Computed values

Within r²SCAN on r²SCAN+rVV10 geometries, a surface Ge atom (bonded to 4 Ge; 1.3 Å below the surface's top heavy atom; one of 8 alike) of germanium (100) surface in the 2×1 reconstruction with one hydrogen atom bonded to each dimer atom is found to have a Ge Bader charge (ground state) of -0.01 e and a Bader charge on Ge in the core-hole state, including the charge of the hole of -0.37 e.
Within r²SCAN on r²SCAN+rVV10 geometries, a surface Ge atom (bonded to H and 2 Ge, and to C of the adsorbate; 0.1 Å above the adsorbate-free surface's top heavy atom) beside reacted hexafluorobutadiene (inserted into a surface Ge-Si bond) on H-terminated Si0.5Ge0.5(100)-(2×1) (one H per dimer atom) (areal coverage of 0.82 per square nanometer) (remark: one random arrangement of the alloy; other products may be lower) is found to have a Ge Bader charge (ground state) of 0.64 e and a Bader charge on Ge in the core-hole state, including the charge of the hole of 0.43 e.